- triclinic C17H11NO in P-1: r2SCAN+rVV10 shifted to the HSE06 gap Abbe number Vd 7.2
- monoclinic NiRh6Ga in C2/m: r2SCAN+SOC nickel orbital moment m_orb for the [1 0 0.48] spin direction 0.078 Bohr magnetons
- Cu3FeS4 in I-42m: r2SCAN+SOC magnetocrystalline anisotropy coefficient 0.095 MJ/m³, magnetocrystalline anisotropy energy 0.084 meV per magnetic atom, μ₀H_a 0.95 T, κ (magnetic hardness) 1.37, theoretical maximum energy product 13 kJ/m³
- monoclinic BaCoTeO6 in C2: r2SCAN+U rms displacement of Ba along the a axis at 298 K 0.099 Å, √⟨u_b²⟩ of Ba at 298 K 0.099 Å, r.m.s. amplitude of thermal vibration of Ba along the c-axis at T = 298 K 0.076 Å, rms displacement of Co along the a axis at 298 K 0.066 Å, √⟨u_b²⟩ of Co at 298 K 0.063 Å, r.m.s. amplitude of thermal vibration of Co along the c-axis at T = 298 K 0.077 Å
- MgNb2Co2 in P4/mbm: r²SCAN average cobalt spin moment with its induced spin polarisation included 0.59 Bohr magnetons
- orthorhombic Ag2NiCoF7 in Imma: r2SCAN+U shifted to the HSE06 gap theoretical absorption edge offset above Eg 0.05 eV, direct absorption onset at α = 10 μm⁻¹ 2.02 eV, α_dir(589 nm) 35 per μm, ideal solar cell efficiency for a 0.5 μm thick absorber with direct absorption only 22.6 %
- tetragonal CrPd6Au in P4/mmm: r²SCAN principal component of the electric field gradient at the gold site 2.34 ×10²¹ V/m², asymmetry parameter of the electric field gradient at Au 0.00
- amorphous Si2N2O, F on N's site, mean over sites: r²SCAN (remark: the same calculation in HSE06 failed its lab check in oxides; a learned potential made the glass) (+1/+2) double donor level above the valence band 1.30 eV, (0/+1) donor level above the valence band 0.83 eV, (0/+2) transition level above the valence band 1.07 eV
- monoclinic Sr2Al in C2/m: r²SCAN worst-axis resistivity scaling figure of merit ρ0 × λ 85.3 ×10⁻¹⁶ Ω m²
- scheelite-type calcium selenate, calcium interstitial (Ca_{i}): r2SCAN with HSE06 band edges (remark: further charges may be stable) (0/+2) transition level above the valence band 3.34 eV, (0/+2) transition level below the conduction band 2.44 eV
- tetragonal La2Rh4AuAs3 in P-4m2: r²SCAN size of the Au NMR quadrupolar coupling CQ 44.9 MHz, position of the highest-frequency peak in the gold NQR spectrum 22.5 MHz
- monoclinic AgMn(SeO4)2 in C2/m: r2SCAN+SOC manganese orbital moment m_orb for the [−0.19 0.11 1] spin direction -0.020 Bohr magnetons
- rhombohedral GaAlO2 in R-3m: r²SCAN size of the Al NMR quadrupolar coupling CQ 3.07 MHz, position of the highest-frequency peak in the aluminum NQR spectrum 0.922 MHz
- tetragonal Ca5Si2Sb in I4/mcm: r²SCAN hull distance 0.0 meV per atom, cohesive energy 3.60 eV atom⁻¹, ΔHf (incl. SOC) -0.808 eV atom⁻¹
- triclinic CsHg2MnI8 in P-1: r2SCAN+U+rVV10 principal component of the electric field gradient at the mercury site -22.3 ×10²¹ V/m², asymmetry parameter of the electric field gradient at Hg 0.79
- ZrCoBi in F-43m, holes: HSE06+SOC absolute Seebeck coefficient S(T = 900 K) at doping level N = 1e+18 cm⁻³ 714 μV K⁻¹, absolute Seebeck coefficient S(T = 900 K) at doping level N = 1e+19 cm⁻³ 555 μV K⁻¹, absolute Seebeck coefficient S(T = 900 K) at doping level N = 1e+20 cm⁻³ 363 μV K⁻¹, absolute Seebeck coefficient S(T = 900 K) at doping level N = 1e+21 cm⁻³ 204 μV K⁻¹
- AuIrF6 in P-1: r²SCAN size of the Ir NMR quadrupolar coupling CQ 539 MHz, position of the highest-frequency peak in the iridium NQR spectrum 298 MHz
- trigonal BiSnSbO6 in P312, niobium on the tin site (Nb_{Sn}), in the growth that favours it most: r2SCAN with HSE06 band edges (remark: further charges may be stable) formation energy at the VBM for charge state +1 -1.55 eV, formation energy at the VBM for charge state 0 1.02 eV, formation energy at the VBM for charge state -1 4.18 eV
- CdInSbTe in R3m, Mn on In's site, in the growth that favours it most: r2SCAN+rVV10 with HSE06 band edges defect formation enthalpy with the Fermi energy at midgap 0.80 eV
- trigonal MgRu2O6 in P321: r²SCAN per-axis rms displacement of Mg atoms from equilibrium at 298 K 0.066 Å, per-axis rms displacement of Ru atoms from equilibrium at 298 K 0.048 Å, per-axis rms displacement of O atoms from equilibrium at 298 K 0.066 Å
- tetragonal Ti2IrB2 in P4/mbm: r²SCAN principal component of the electric field gradient at the iridium site 21.4 ×10²¹ V/m², asymmetry parameter of the electric field gradient at Ir 0.00
- monoclinic Na2Cr2TiS6 in C2/m: r2SCAN shifted to the HSE06 gap α_dir(589 nm) 21 per μm
- monoclinic IrBrCl6 in C2/c: r2SCAN+rVV10 Ir spin moment magnitude (with SOC) 0.64 Bohr magnetons
- InVO4 in Cmcm, Mo on V's site, in the growth that favours it most: r2SCAN with HSE06 band edges (remark: further charges may be stable) formation energy at the VBM for charge state +1 -2.79 eV
- In2Te3 in Imm2: r2SCAN+rVV10 rms displacement of In along the a axis at 298 K 0.143 Å, √⟨u_b²⟩ of In at 298 K 0.135 Å, r.m.s. amplitude of thermal vibration of In along the c-axis at T = 298 K 0.145 Å, rms displacement of Te along the a axis at 298 K 0.161 Å, √⟨u_b²⟩ of Te at 298 K 0.133 Å, r.m.s. amplitude of thermal vibration of Te along the c-axis at T = 298 K 0.135 Å
- tetragonal Y2Ir3AuSi4 in P-4m2, 197Au Mössbauer resonance: r²SCAN quadrupole splitting ΔEQ of Au 0.93 mm/s, principal component of the electric field gradient at the gold site 8.73 ×10²¹ V/m², asymmetry parameter of the electric field gradient at Au 0.00
- tetragonal Ti2MoMn in P4/mmm: r2SCAN+SOC magnetocrystalline anisotropy coefficient 0.48 MJ/m³, magnetocrystalline anisotropy energy 0.19 meV per magnetic atom
- WxCr1−xTe2 (x = 0.75) in P63/mmc, statistically disordered mixed crystal: r2SCAN+rVV10 mixing energy per atom (ΔE_mix) 29.0 meV per atom, interaction parameter Ω 0.464 eV per shared site, total spin moment per atom 0.00 μB/atom, departure of the cell volume from Vegard's law (positive if larger) 0.1 %
- MnSeS in R3m: r2SCAN+rVV10 per-axis rms displacement of Mn atoms from equilibrium at 298 K 0.090 Å, per-axis rms displacement of Se atoms from equilibrium at 298 K 0.093 Å, per-axis rms displacement of S atoms from equilibrium at 298 K 0.094 Å
- orthorhombic La2Fe5B4 in Fmmm: r2SCAN+SOC La orbital moment for magnetization along the a axis -0.001 Bohr magnetons, La orbital magnetic moment (spin quantization axis along c) 0.005 Bohr magnetons
- Ho/InAlAs2(001) Schottky contact: r2SCAN with HSE06 band edges (remark: this method failed a lab check: a barrier's change between two contacts on one III–V crystal; this method failed a lab check: a barrier's change between two nitrides or other such compounds on Si or Ge; 4f levels left out) Schottky barrier to the conduction band 0.28 eV, Schottky barrier to the valence band 1.08 eV
- tetragonal BaNb7O9(001)/β-PbF2(111): r2SCAN+rVV10 with HSE06 band edges (remark: this method failed a lab check: a barrier's change between two metals on one substrate) Schottky barrier to the conduction band 0.66 eV